{"formula": "Ba2H3I", "sg": "P-3m1", "xc": "r²SCAN", "elastic constant (C11) [GPa]": 57.8, "elastic constant (C12) [GPa]": 18.4, "elastic constant (C13) [GPa]": 15.0, "elastic constant (C33) [GPa]": 52.1, "elastic constant (C44) [GPa]": 17.7, "elastic constant (C14) [GPa]": 9.4}
{"formula": "AgO3Te", "sg": "P21/m, monoclinic", "xc": "r²SCAN", "elastic constant (C46) [GPa]": 2.4}
{"formula": "RuTi4Zr", "sg": "C2/m, monoclinic", "xc": "r²SCAN", "elastic constant (C11) [GPa]": 230, "elastic constant (C12) [GPa]": 94.2, "elastic constant (C13) [GPa]": 78.6, "elastic constant (C22) [GPa]": 218, "elastic constant (C23) [GPa]": 89.4, "elastic constant (C33) [GPa]": 218}
{"formula": "Ba2F10Ni3", "sg": "C2/m, monoclinic", "xc": "r2SCAN+U", "elastic constant (C46) [GPa]": 2.9}
{"formula": "La6RuRh2Pd", "sg": "R3", "xc": "r²SCAN", "elastic constant (C11) [GPa]": 64.9, "elastic constant (C12) [GPa]": 38.1, "elastic constant (C13) [GPa]": 35.5, "elastic constant (C33) [GPa]": 72.3, "elastic constant (C44) [GPa]": 17.8, "elastic constant (C14) [GPa]": -0.2}
{"formula": "Pd6Sc5Y", "sg": "Cmmm, orthorhombic", "xc": "r²SCAN", "elastic constant (C44) [GPa]": 31.0, "elastic constant (C55) [GPa]": 39.8, "elastic constant (C66) [GPa]": 35.4}
{"formula": "Mo6S8Tb", "sg": "R-3, rhombohedral", "xc": "r²SCAN", "elastic constant (C15) [GPa]": 3.9}
{"formula": "K4P2S9V", "sg": "Pna21, orthorhombic", "xc": "r2SCAN+rVV10", "elastic constant (C44) [GPa]": 6.8, "elastic constant (C55) [GPa]": 16.7, "elastic constant (C66) [GPa]": 9.3}